Ba2SrCl6 in Immm, orthorhombic, (110) surface, 8.2 Å slab; r2SCAN; conduction band minimum below the vacuum level 1.38 eV
TiSnS2Se2 in Imm2, orthorhombic, (110) surface, 10.2 Å slab; PET-OMat-S (machine-learned potential); surface formation energy 0.21 J/m^2
Hf2Se3Te in P3m1, trigonal, neutral vacant Se site (site 4 of 6), 36-atom host supercell; HSE06+D3(BJ); DOS within ~0.4 eV of E_F 0.275 states/eV per atom
Sr4YTe5 in I4/m, tetragonal, (110) surface, 7.2 Å slab; PET-OMAD-S (machine-learned potential); surface formation energy 0.46 J/m^2
Mg3YScCo2 in C2/m, monoclinic; SevenNet-l3i5 (machine-learned potential); E_f -0.15 eV/atom
AlN in P42/mnm, (110) surface, 5.6 Å film; HSE06; ionization potential (IP) 6.72 eV; vs experiment: AlN (P63mc): ionisation energy = 9.5 eV (air-exposed epitaxial film, unchanged after sputter and anneal, synchrotron ARUPS)
Rb2ScSbTe4 in P2/m, monoclinic; PET-OMAD-S+D3(BJ) (machine-learned potential); VRH shear modulus G 20.50 GPa; modulus of elasticity (Hill average) 51.40 GPa; ω_max(Γ) of the simulation cell 216.5 1/cm; Poisson's ratio from the Hill-averaged bulk and shear moduli 0.254; longitudinal acoustic velocity (polycrystalline average) 3.400 km s⁻¹; transverse elastic wave velocity in the polycrystal 1.954 km s⁻¹
Ba2Rh in P-3m1, trigonal, (11-20) surface, 11.1 Å slab; mBEEF; computed bandgap 0.00 eV
InGa2As3 in C2, monoclinic; r2SCAN; computed bandgap 0.57 eV
Zr3TiS8, sheet; r2SCAN; ionization potential (IP) 6.66 eV
MgPdCuO4 in Imma, neutral Cu vacancy, 28-atom cell; r2SCAN+D3(BJ)-ATM (remark: doubtful: the moment doesn't fit the electron count, so bands are partly filled on this k-mesh); net magnetic moment of the simulation cell (spin only) 1.5 μB; maximum atom-resolved spin moment 0.748 μB
Ti3Ru2Cu in P4/mmm, tetragonal, (110) surface, 8.6 Å slab; HSE06; computed bandgap 0.00 eV